## a-SiO2 surface at a coverage of 4.1 OH/nm², band of the antisymmetric C-H stretch of CH3 bonded to N (the higher in wavenumber of 2 such; 3 modes per cell) at the reacting site before the step O-H* + O-Hf(NEtMe)3* → (O)2Hf(NEtMe)2* + HNEtMe (earlier: Hf(NEtMe)4 binds at O-H and loses NEtMe as HNEtMe), supercell cross-section 1.5 nm²
rev-vdW-DF2 results
remark: such values missed their lab check in r2SCAN+rVV10; one small patch, and a learned potential made the glass
harmonic wavenumber (intensity-weighted mean): 3007 cm-1

## ferroelectric orthorhombic (Pca2_1) Hf0.75Zr0.25O2 with 1.56% uncompensated oxygen vacancies (per O site), stress-free, one Hf24Zr8O63 SQS, homogeneous ferroelectric reversal along the tetragonal-mediated path
r2SCAN+rVV10 results
volume per cation site (at the transition state): 33.29 Å³
calculated band gap (at the transition state): 1.68 eV

## clean (-111) facet of m-HfO2, reaction Hf(CF3COO)3* + CF3COOH(g) → Hf(CF3COO)4* + H* (on O) at a top Hf atom (originally bonded to 6 O), 1.31 nm^2 surface supercell
ωB97M-V//r2SCAN+rVV10 results
remark: not checked against measurements; a state may be metastable
reaction energy of the ligand's uptake: -1.16 eV

## BN in F-43m, interstitial N, charge -1, D2d symmetry, local vibrational mode: the 2nd highest of 2, degenerate
RPBE at r2SCAN's lattice results
harmonic wavenumber: 1503 cm-1

## cubic BAs in No. 216, P interstitial defect (P_{i}), N_defect = 1e20 cm^-3, charge state -1, free-carrier scattering omitted
HSE06 (partly with r2SCAN force constants) + T-matrix and Boltzmann transport results
remark: the same calculation in r2SCAN missed its lab check on dopants that give free carriers; from a small supercell, whose images affect the defect strongly
mean phonon-defect scattering rate (1.5 THz): 0.36 ns⁻¹
mean phonon-defect scattering rate (2 THz): 1.4 ns⁻¹
mean phonon-defect scattering rate (3 THz): 15 ns⁻¹
mean phonon-defect scattering rate (4 THz): 110 ns⁻¹
mean phonon-defect scattering rate (6 THz): 80 ns⁻¹
mean phonon-defect scattering rate (8 THz): 78 ns⁻¹

## one hydrogen atom introduced into the amorphous TiSi structure, average over structural realizations, fractional occupancy 0.5 at the lowest-energy site, at equilibrium in an ideal H2 atmosphere
RPBE on rescaled r2SCAN geometries results
remark: not checked against measurements; a learned potential made the glass
log10 of the gas pressure in bar (25 °C): -2.0
log10 of the gas pressure in bar (100 °C): -0.2
log10 of the gas pressure in bar (400 °C): 3.1

## bare C54-TiSi2(001), C atom (bonded to 3 H and Al, and to Ti of the surface) of intact adsorbed AlMe2Cl, coverage 0.64 per nm²
RPBE ΔSCF on r2SCAN+rVV10 geometries results
remark: not checked against measurements; the thin slab distorts; the surface is metastable, as it has a lower form; at best metastable, as a reacted form is lower
core-level C 1s binding-energy shift (relative to C bonded to 3 H and Al in gaseous AlMe2Cl, after adding the adsorbate-free surface's work function): -2.08 eV

## a-HfO2 with OH coverage of 6.7 nm⁻², C atom (bonded to 3 H and Al; 0.2 Å below the adsorbate-free surface's top heavy atom) of intact adsorbed AlMe2(OiPr), adsorbed at a surface density of 0.84 × 10¹⁴ per cm²
PBEsol ΔSCF on r2SCAN+rVV10 geometries results
remark: not checked against measurements; one small patch, and a learned potential made the glass
core-level C 1s binding-energy shift (relative to C bonded to 3 H and Al in gaseous AlMe2(OiPr)): -1.81 eV

## bixbyite In2O3 in No. 206, Al-C pair (Al_{In}–C_{O}), C1-symmetric defect with net charge +2
r2SCAN meta-GGA results
remark: the structure may be metastable in r2SCAN
mean distance from C to 2 O neighbours (for the defect's C): 1.284 Å
mean distance from Al to 3 O neighbours (for the defect's Al): 1.777 Å
net spin moment: 0 μB

## reaction Ta(N(CH3)2)2N* → Ta(N(CH3)2)2* + N* on N-terminated ε-TaN(10-11)
harmonic transition-state theory on optB88-vdW//rev-vdW-DF2 results
remark: the same calculation in rev-vdW-DF2 missed its lab check on barriers; the saddle has no imaginary mode on a rigid slab
log10 of the forward rate constant in s⁻¹ (200 °C): -4.1
log10 of the forward rate constant in s⁻¹ (300 °C): -1.1
log10 of the forward rate constant in s⁻¹ (400 °C): 1.0
log10 of the backward rate constant in s⁻¹ (300 °C, per site at unit coverages): 9.8

## gaseous SiMe2(NMe2), name: (dimethylamido)dimethylsilicon
binary-encounter-Bethe (BEB) theory on Hartree-Fock orbitals with an ωB97M-V threshold results
remark: not checked against measurements
electron-impact ionization rate coefficient (Maxwellian electrons, kT = 2 eV): 1.1e-15 m³/s
electron-impact ionization rate coefficient (Maxwellian electrons, kT = 3 eV): 5.3e-15 m³/s
electron-impact ionization rate coefficient (Maxwellian electrons, kT = 5 eV): 2.6e-14 m³/s
electron-impact ionization rate coefficient (Maxwellian electrons, kT = 10 eV): 1.2e-13 m³/s

## Ir(OAc) + rearranged OAc⁺ + 2e⁻ channel in the electron ionization of gas-phase Ir(OAc)2
B2GP-PLYP-D3(BJ)//ωB97X-D3(BJ) results
remark: not checked against measurements; a ground state's spin is unsure
thermochemical threshold energy at 0 K: 12.72 eV

## polar orthorhombic HfO2 (space group 29) with cation-site Mg at 3.12% and compensating O vacancies on 1.56% of the O sublattice, biaxially strained (-2%) (111) film, one Hf31MgO63 special quasi-random supercell, monodomain state, direction 1 the long axis and direction 3 the polar axis, with P measured from fluorite
r2SCAN+rVV10 results
remark: not checked against measurements
elastic constant C44: 95 GPa
elastic constant C55: 99 GPa
elastic constant C66: 138 GPa

## electron-induced loss of a singly charged iodine cation from gas-phase CaI2 leaving neutral CaI and 2 free electrons
CCSD(T)//ωB97X-D3(BJ) results
remark: not checked against measurements
thermochemical threshold energy at 0 K: 13.90 eV

## Th3P4-type La3Se4, r2SCAN-relaxed structure
DFT (PBEsol) results
remark: without dispersion, so weakly bound layers or chains may lie too far apart
ballistic conductance per area (across the (001) plane): 0.273 ×10¹⁵ S/m²
ballistic conductance per area (across the (110) plane): 0.284 ×10¹⁵ S/m²
ballistic conductance per area (across the (111) plane): 0.298 ×10¹⁵ S/m²

## V_N near the Si3N4/GaN interface on the polar faces of GaN, 3.9 Å into the GaN from interface 1, the Ga face, (0001), of GaN against Si3N4, total charge +2, reaction: H in the N vacancy → the vacancy + H on a nearby anion
r2SCAN meta-GGA results
remark: one path at one site in one model; the products have a lower arrangement; not checked against measurements
reaction energy (final less initial state): 1.21 eV

## Hf9Ni11 in No. 87, r2SCAN-relaxed structure
LAK + Boltzmann transport with a constant mean free path results
remark: the same calculation in r2SCAN missed its lab check
apparent carrier density from the size of the mean Hall coefficient at 295 K: 1.90 ×10²² cm⁻³
Hall mobility at 295 K per nm of mean free path: 1.45 cm²/(V s)

## Ge (Fd-3m) doped with 1.85 at.% substitutional Sb (8.1×10²⁰ cm⁻³), regularly spaced neutral dopants, constrained to the pristine r2SCAN cell, no SO coupling, CBM assigned to the L point
HSE06 on r2SCAN geometries results
remark: not checked against measurements
Fermi level above the conduction band edge (undoped host with as many electrons in rigid bands): 0.428 eV
density of states at the Fermi level (undoped host with as many electrons in rigid bands): 5e+21 per eV per cm³

## gas-phase ion-pair formation e⁻ + SiCpH → SiH⁺ + Cp⁻ + e⁻
PBE0-D3(BJ)//ωB97X-D3(BJ) results
remark: not checked against measurements
thermochemical threshold energy at 0 K: 9.47 eV

## diffusion of the interstitial H along the Σ3 (111)[1-10] symmetric tilt grain boundary in CsCl-type RhAl
r2SCAN meta-GGA results
remark: not checked against measurements
segregation energy from the same defect in bulk RhAl (negative if bound): -0.94 eV

## Σ89 (13 3 0)[001] symmetric tilt grain boundary in bcc W
r2SCAN meta-GGA results
remark: not checked against measurements
work of separation: 5.70 J/m²

## NH2 adsorbed on the β-Si3N4(0001) surface bearing 6.0 F and 6.0 NH groups per nm², molecularly adsorbed at 0.67 per nm²
r2SCAN+rVV10 results
remark: not checked against measurements
adsorption energy (negative if bound): -0.37 eV

## NiAl(110) with 1.1 Cl per nm² on its terrace, etch step *NiCl + *Cl → NiCl2(g) (the Ni is an adatom, and takes Cl from the terrace), 0.92 nm² cell
r2SCAN+rVV10 results
remark: not checked against measurements; a structure isn't fully relaxed; the open-shell product is less sure
desorption energy of the gaseous product: 2.57 eV

## electron-impact ion-pair formation from gas-phase MoHF giving MoF⁺ and H⁻
PBE0-D3(BJ)//ωB97X-D3(BJ) results
remark: not checked against measurements
thermochemical threshold energy at 0 K: 9.94 eV

## the gas-phase dissociative ionization e⁻ + Ru(allyl)(CO) → Ru(allyl) + CO⁺ + 2 e⁻
CCSD(T)//ωB97X-D3(BJ) results
remark: not checked against measurements; some of this molecule's thresholds have a large triples correction
thermochemical threshold energy at 0 K: 16.11 eV

## polar orthorhombic Hf0.5Zr0.5O2 (space group 29) with cation-site Y at 6.25% and compensating O vacancies on 1.56% of the O sublattice, in-plane lattice fixed to the polar phase's (001) plane at -3% biaxial strain, most stable orientation of this phase, one Hf15Zr15Y2O63 special quasirandom structure
r2SCAN+rVV10 results
effective coordination number of O: 3.4
mean bond length of O: 2.131 Å

## Ga DB (As_2O back-bonded) near Al2O3/GaAs(001) with Ga termination, 0.5 Å into the GaAs from interface 2, the lower cation-terminated (001) face of GaAs against Al2O3, total charge 0, reaction: Ga-H → bare Ga + H on a nearby anion
HSE06 + transition-state theory with a kT/h prefactor results
remark: one path at one site in one model; not checked against measurements
log10 of the zero-point-corrected forward rate per second (at 125 °C): -5.2
log10 of the zero-point-corrected forward rate per second (at 400 °C): 2.4

## Al(CH3)I2 adsorbed on Al-terminated θ-CuAl2(001)
detailed balance with unit sticking on r2SCAN+rVV10//rev-vdW-DF2 results
remark: the same calculation in rev-vdW-DF2 missed its lab check on binding energies
log10 of the desorption rate constant in s⁻¹ (200 °C): -2.1
log10 of the desorption rate constant in s⁻¹ (300 °C): 1.2
log10 of the desorption rate constant in s⁻¹ (400 °C): 3.6

## the gas-phase dissociation Bi(OMe)2⁺ → Bi(OMe)⁺ + OCH3
ωB97M-V//ωB97X-D3(BJ) results
remark: not checked against measurements
dissociation energy at 0 K: 2.59 eV

## Si(100)-(2×1):H with one H per dimer atom, TiBr4 adsorbed, simulation cell cross-section 1.18 nm²
rev-vdW-DF2//r2SCAN+rVV10 results
remark: not checked against measurements
molecular adsorption energy (negative if bound): -0.38 eV

## gas-phase reaction Ru(C2H5)Cp(CO)2 + Si(O)(OSiH3)3 → Ru(CH3CH)Cp(CO)2 + Si(OH)(OSiH3)3, second reactant: a molecular model of a non-bridging oxygen, which is an Si-O radical; surface modeled: silica
ωB97X-D3(BJ) results
C-H distance (reacting bond in the first reactant): 1.10 Å
C-H Mayer bond order (reacting bond in the first reactant): 0.95
Hirshfeld charge on the Ru in the first reactant: 0.33 e
Hirshfeld charge on the C at the reaction site in the first reactant: -0.20 e

## bare NiSi(010), in the setting Pnma, whose b is the shortest axis, reaction MoCl5 → MoCl4* + Cl* at a full inhibitor layer of (dimethylamino)trimethylsilane (bound by SiMe3(NMe2) → SiC5H14N* + ½ H2; 0.9 per nm²), 1.13 nm² cell, gas at 10 Pa
transition-state theory on r2SCAN+rVV10 results
remark: not checked against measurements; an unconfirmed saddle; the slab has a lower form; with estimated vibrations
log10 of the reaction probability per collision (400 °C): 0.0